| Compound | System | Theory | Remark | Result |
|---|---|---|---|---|
| a-In-Ga-O (cation ratio In:Ga = 3:1) | O atom (bonded to 3 In; 2.84 Å from the defect) at an O vacancy holding one H (charge -1; as H on metal; the missing O was bonded to 3 In and 1 Ga; nearest metals In at 2.1 Å, In at 2.2 Å, Ga at 2.5 Å, In at 2.7 Å and In at 3.6 Å) | HSE06 on r2SCAN geometries | such values missed their lab check; a learned potential made the glass; it may ionize in a larger cell; metals trap two of the electrons, and in HSE06 such forms are almost never as stable as charge +1 | NQCC C_Q for ¹⁷O 5.48 MHz |
| a-Ga-Zn-O (cation ratio Ga:Zn = 1:5) | O atom (bonded to 1 Ga and 2 Zn at 1.82 to 2.05 Å), defect-free quenched configuration #5 | DFT-r2SCAN | such values missed their lab check; a learned potential made the glass | NQCC C_Q for ¹⁷O 5.43 MHz; electric field gradient asymmetry parameter 0.48 |
| a-Ga-Zn-O (cation ratio Ga:Zn = 1:2) | O atom (bonded to 1 Ga and 3 Zn at 1.86 to 2.12 Å), defect-free quenched configuration #7 | HSE06 on r2SCAN geometries | such values missed their lab check; a learned potential made the glass | NQCC C_Q for ¹⁷O -2.85 MHz |
| a-In-Ga-O (cation ratio In:Ga = 2:1) | O atom (bonded to 3 In; 2.82 Å from the defect) at an O vacancy holding one H (charge -1; as H on metal; the missing O was bonded to 2 In and 1 Ga; nearest metals In at 1.9 Å, In at 2.0 Å, Ga at 2.8 Å, In at 3.4 Å and In at 3.4 Å) | DFT-r2SCAN | such values missed their lab check; a learned potential made the glass; it may ionize in a larger cell; metals trap two of the electrons, and in HSE06 such forms are almost never as stable as charge +1; includes a lasting rearrangement of the glass | NQCC C_Q for ¹⁷O 2.90 MHz; electric field gradient asymmetry parameter 0.25 |
| amorphous phase of In-Ga-Zn-O with 4:1:1 cation stoichiometry | O atom (bonded to 4 In at 2.19 to 2.28 Å), defect-free quenched configuration #5 | HSE06 on r2SCAN geometries | such values missed their lab check; a learned potential made the glass; the sign means little, as η is near 1 | NQCC C_Q for ¹⁷O 2.26 MHz |
| amorphous Ga-Zn oxide (Ga:Zn = 1:1) | O atom (bonded to 2 Ga and 1 Zn; 3.51 Å from the defect) at interstitial H (charge +1; as a hydroxyl; nearest metals Zn at 2.5 Å, Ga at 2.5 Å, Ga at 2.5 Å, Ga at 2.6 Å and Zn at 2.8 Å) | DFT-r2SCAN | such values missed their lab check; a learned potential made the glass; includes a lasting rearrangement of the glass | NQCC C_Q for ¹⁷O 5.30 MHz; electric field gradient asymmetry parameter 0.42 |
| amorphous phase of In-Ga-Zn-O with 3:2:1 cation stoichiometry | O atom (bonded to 3 In; to 4 In without the defect; 3.94 Å from the defect) at interstitial H (charge +1; as a hydroxyl; nearest metals Ga at 2.5 Å, In at 2.7 Å, Zn at 2.8 Å, Ga at 3.1 Å and In at 3.1 Å) | HSE06 on r2SCAN geometries | such values missed their lab check; a learned potential made the glass; includes a lasting rearrangement of the glass | NQCC C_Q for ¹⁷O 4.73 MHz |
| amorphous phase of In-Ga-Zn-O with 1:3:6 cation stoichiometry | O atom (bonded to 1 Ga and 3 Zn at 1.87 to 2.24 Å), defect-free quenched configuration #7 | HSE06 on r2SCAN geometries | such values missed their lab check; a learned potential made the glass; the sign means little, as η is near 1 | NQCC C_Q for ¹⁷O 3.16 MHz |
| a-In-Ga-O (cation ratio In:Ga = 1:5) | O atom (bonded to 3 Ga; 1.97 Å from the defect) at an O vacancy (charge +2; the missing O was bonded to 3 Ga; nearest metals Ga at 1.8 Å, Ga at 2.0 Å, Ga at 2.3 Å, Ga at 2.5 Å and Ga at 3.2 Å) | LAK on r2SCAN geometries | such values missed their lab check; a learned potential made the glass; includes a lasting rearrangement of the glass | NQCC C_Q for ¹⁷O -3.90 MHz |
| amorphous In-Ga oxide (In:Ga = 1:2) | O atom (bonded to 1 In and 2 Ga; 3.39 Å from the defect) at an O vacancy holding one H (charge +1; as H on metal; the missing O was bonded to 1 In and 3 Ga; nearest metals Ga at 1.9 Å, Ga at 1.9 Å, Ga at 2.4 Å, In at 2.7 Å and Ga at 3.2 Å) | DFT-r2SCAN | such values missed their lab check; a learned potential made the glass | NQCC C_Q for ¹⁷O 5.66 MHz; electric field gradient asymmetry parameter 0.22 |
| a-In-Ga-O (cation ratio In:Ga = 1:1) | O atom (bonded to 2 In and 2 Ga; 3.78 Å from the defect) at interstitial H (charge +1; as a hydroxyl; nearest metals Ga at 2.3 Å, Ga at 2.4 Å, Ga at 2.7 Å, Ga at 2.8 Å and In at 2.9 Å) | DFT-r2SCAN | such values missed their lab check; a learned potential made the glass | NQCC C_Q for ¹⁷O 2.45 MHz; electric field gradient asymmetry parameter 0.33 |
| In2O3 (amorphous) | O atom (bonded to 4 In; 2.87 Å from the defect) at an O vacancy holding two H (charge 0; as two H on metals; the missing O was bonded to 3 In; nearest metals In at 2.2 Å, In at 2.3 Å, In at 2.4 Å, In at 3.2 Å and In at 3.2 Å) | HSE06 on r2SCAN geometries | such values missed their lab check; a learned potential made the glass | NQCC C_Q for ¹⁷O 1.65 MHz |
| amorphous phase of In-Ga-Zn-O with 2:1:3 cation stoichiometry | O atom (bonded to 1 In and 3 Zn at 1.95 to 2.20 Å), defect-free quenched configuration #4 | DFT-r2SCAN | such values missed their lab check; a learned potential made the glass | NQCC C_Q for ¹⁷O -3.38 MHz; electric field gradient asymmetry parameter 0.26 |
| a-In-Zn-O (cation ratio In:Zn = 5:1) | O atom (bonded to 4 In; to 3 In without the defect; 2.73 Å from the defect) at an O vacancy holding one H (charge -1; as H on metal; the missing O was bonded to 4 In; nearest metals In at 1.7 Å, In at 2.4 Å, In at 2.4 Å, In at 2.8 Å and Zn at 3.4 Å) | DFT-r2SCAN | such values missed their lab check; a learned potential made the glass; metals trap two of the electrons, and in HSE06 such forms are almost never as stable as charge +1 | NQCC C_Q for ¹⁷O -2.01 MHz; electric field gradient asymmetry parameter 0.78 |
| a-In-Zn-O (cation ratio In:Zn = 1:3) | O atom (of a hydroxyl; neighbours Zn at 2.06 Å (which has 4 O), In at 2.16 Å (5 O), In at 2.30 Å (6 O); H at 1.019 Å; 1.02 Å from the defect) at interstitial H (charge +1; as a hydroxyl; nearest metals Zn at 2.3 Å, Zn at 2.4 Å, In at 2.6 Å, In at 2.8 Å and In at 2.9 Å) | DFT-r2SCAN | such values missed their lab check; a learned potential made the glass; the sign means little, as η is near 1 | NQCC C_Q for ¹⁷O -3.32 MHz; electric field gradient asymmetry parameter 0.88 |
| amorphous phase of In-Ga-Zn-O with 1:4:1 cation stoichiometry | O atom (bonded to 1 In and 2 Ga at 1.82 to 2.10 Å), defect-free quenched configuration #6 | HSE06 on r2SCAN geometries | such values missed their lab check; a learned potential made the glass | NQCC C_Q for ¹⁷O 5.84 MHz |
| amorphous phase of In-Ga-Zn-O with 1:1:2 cation stoichiometry | O atom (bonded to 2 In and 2 Zn; 2.92 Å from the defect) at an O vacancy holding two H (charge 0; as two H on metals; the missing O was bonded to 1 Ga and 2 Zn; nearest metals Ga at 1.9 Å, Zn at 1.9 Å, Zn at 2.1 Å, Zn at 3.1 Å and Ga at 3.3 Å) | HSE06 on r2SCAN geometries | such values missed their lab check; a learned potential made the glass | NQCC C_Q for ¹⁷O -3.47 MHz |
| amorphous In-Ga-Zn oxide (In:Ga:Zn = 2:1:2) | O atom (bonded to 1 In, 1 Ga and 1 Zn; 2.54 Å from the defect) at an O vacancy (charge +2; the missing O was bonded to 2 In and 1 Zn; nearest metals In at 1.7 Å, In at 2.4 Å, Zn at 2.8 Å, Ga at 3.1 Å and Zn at 3.5 Å) | DFT-r2SCAN | such values missed their lab check; a learned potential made the glass; the sign means little, as η is near 1 | NQCC C_Q for ¹⁷O -4.92 MHz; electric field gradient asymmetry parameter 0.96 |
| amorphous In-Ga-Zn oxide (In:Ga:Zn = 1:3:2) | O atom (bonded to 2 Ga and 1 Zn; 3.23 Å from the defect) at an O vacancy with one H 3.6 Å away (charge -1; as H on metal; the missing O was bonded to 1 Ga and 3 Zn; the metals nearest to the vacant site are Zn at 1.2 Å, Ga at 1.6 Å, Zn at 2.4 Å, Ga at 3.0 Å and Ga at 3.5 Å) | DFT-r2SCAN | such values missed their lab check; a learned potential made the glass; metals trap two of the electrons, and in HSE06 such forms are almost never as stable as charge +1; the sign means little, as η is near 1 | NQCC C_Q for ¹⁷O -5.44 MHz; electric field gradient asymmetry parameter 0.95 |
| Ga2O3 (amorphous) | O atom (bonded to 3 Ga; 2.65 Å from the defect) at an O vacancy holding two H (charge 0; as two H on metals; the missing O was bonded to 3 Ga; nearest metals Ga at 1.6 Å, Ga at 2.0 Å, Ga at 2.1 Å, Ga at 3.0 Å and Ga at 3.6 Å) | HSE06 on r2SCAN geometries | such values missed their lab check; a learned potential made the glass | NQCC C_Q for ¹⁷O 6.21 MHz |
| amorphous phase of In-Ga-Zn-O with 5:1:3 cation stoichiometry | O atom (bonded to 2 In and 1 Zn; to 3 In and 1 Zn without the defect; 1.62 Å from the defect) at interstitial H (charge +1; as a hydroxyl; nearest metals In at 2.5 Å, In at 2.6 Å, Zn at 2.6 Å, In at 2.7 Å and Zn at 2.7 Å) | LAK on r2SCAN geometries | such values missed their lab check; a learned potential made the glass | NQCC C_Q for ¹⁷O -2.03 MHz |
| amorphous phase of In-Ga-Zn-O with 2:3:1 cation stoichiometry | O atom (bonded to 2 In, 1 Ga and 1 Zn; 3.40 Å from the defect) at an O vacancy (charge 0; the missing O was bonded to 2 In and 2 Ga; nearest metals Ga at 1.6 Å, In at 1.8 Å, In at 2.5 Å, Ga at 2.8 Å and Zn at 2.9 Å) | HSE06 on r2SCAN geometries | such values missed their lab check; a learned potential made the glass | NQCC C_Q for ¹⁷O 2.04 MHz |
| amorphous phase of In-Ga-Zn-O with 3:1:1 cation stoichiometry | O atom (bonded to 3 In, 1 Ga and 1 Zn; to 1 In, 1 Ga and 1 Zn without the defect; 3.82 Å from the defect) at an O vacancy (charge +2; the missing O was bonded to 1 In, 1 Ga and 1 Zn; nearest metals In at 2.1 Å, Ga at 2.1 Å, Zn at 2.4 Å, In at 3.2 Å and Ga at 3.3 Å) | HSE06 on r2SCAN geometries | such values missed their lab check; a learned potential made the glass; the sign means little, as η is near 1 | NQCC C_Q for ¹⁷O -2.73 MHz |
| a-In-Zn-O (cation ratio In:Zn = 2:1) | O atom (bonded to 2 In and 1 Zn at 1.92 to 2.09 Å), defect-free quenched configuration #4 | HSE06 on r2SCAN geometries | such values missed their lab check; a learned potential made the glass | NQCC C_Q for ¹⁷O 5.56 MHz |
| amorphous Ga-Zn oxide (Ga:Zn = 5:1) | O atom (bonded to 3 Ga; 3.35 Å from the defect) at interstitial H (charge +1; as a hydroxyl; nearest metals Ga at 2.4 Å, Ga at 2.5 Å, Ga at 2.9 Å, Ga at 3.1 Å and Zn at 3.3 Å) | DFT-r2SCAN | such values missed their lab check; a learned potential made the glass; the sign means little, as η is near 1 | NQCC C_Q for ¹⁷O 4.24 MHz; electric field gradient asymmetry parameter 0.90 |
| a-Ga-Zn-O (cation ratio Ga:Zn = 2:1) | O atom (bonded to 2 Ga and 1 Zn at 1.81 to 1.95 Å) (the lower in coupling of 2 such), defect-free quenched configuration #7 | HSE06 on r2SCAN geometries | such values missed their lab check; a learned potential made the glass | NQCC C_Q for ¹⁷O 4.92 MHz |
| a-In-Zn-O (cation ratio In:Zn = 1:2) | O atom (bonded to 4 Zn; 2.61 Å from the defect) at an O vacancy holding two H (charge +2; as one H on metal and a hydroxyl; the missing O was bonded to 1 In and 3 Zn; nearest metals Zn at 1.9 Å, Zn at 2.0 Å, In at 2.2 Å, Zn at 2.2 Å and Zn at 2.8 Å) | HSE06 on r2SCAN geometries | such values missed their lab check; a learned potential made the glass | NQCC C_Q for ¹⁷O -2.62 MHz |
| a-In-Zn-O (cation ratio In:Zn = 1:5) | O atom (bonded to 2 In and 1 Zn; to 2 In and 2 Zn without the defect; 2.51 Å from the defect) at an O vacancy holding two H (charge +2; as one H on metal and a hydroxyl; the missing O was bonded to 2 In and 2 Zn; nearest metals Zn at 1.8 Å, In at 2.4 Å, In at 2.4 Å, Zn at 2.8 Å and Zn at 3.6 Å) | DFT-r2SCAN | such values missed their lab check; a learned potential made the glass | NQCC C_Q for ¹⁷O 5.45 MHz; electric field gradient asymmetry parameter 0.39 |
| amorphous phase of In-Ga-Zn-O with 3:1:2 cation stoichiometry | O atom (neighbours Ga at 1.85 Å (which has 4 O), Zn at 1.92 Å (3 O), In at 2.05 Å (5 O), Zn at 2.49 Å (6 O); 2.87 Å from the defect) at an O vacancy holding one H (charge +1; as H on metal; the missing O was bonded to 1 In and 2 Zn; nearest metals Zn at 1.9 Å, Zn at 2.0 Å, In at 2.1 Å, In at 3.3 Å and Ga at 3.4 Å) | DFT-r2SCAN | such values missed their lab check; a learned potential made the glass | NQCC C_Q for ¹⁷O 4.24 MHz; electric field gradient asymmetry parameter 0.63 |
| InGaZnO4 (amorphous, quench rate = 3 K/ps) | O atom (bonded to 1 In, 2 Ga and 1 Zn; 3.32 Å from the defect) at interstitial H (charge +1; as a hydroxyl; nearest metals Ga at 2.5 Å, In at 2.7 Å, Ga at 2.9 Å, In at 3.1 Å and Zn at 3.1 Å) | DFT-r2SCAN | such values missed their lab check; a learned potential made the glass | NQCC C_Q for ¹⁷O -1.94 MHz; electric field gradient asymmetry parameter 0.47 |
| amorphous phase of In-Ga-Zn-O with 10:1:1 cation stoichiometry | O atom (bonded to 3 In and 1 Zn at 1.95 to 2.50 Å), defect-free quenched configuration #6 | HSE06 on r2SCAN geometries | such values missed their lab check; a learned potential made the glass | NQCC C_Q for ¹⁷O 4.49 MHz |
| amorphous In-Ga-Zn oxide (In:Ga:Zn = 1:1:4) | O atom (bonded to 4 Zn; 3.09 Å from the defect) at interstitial H (charge -1; as H on metal; nearest metals Zn at 1.9 Å, In at 1.9 Å, Zn at 2.2 Å, Zn at 2.5 Å and Zn at 3.2 Å) | HSE06 on r2SCAN geometries | such values missed their lab check; a learned potential made the glass; usually not the lowest form at this charge; includes a lasting rearrangement of the glass | NQCC C_Q for ¹⁷O -2.83 MHz |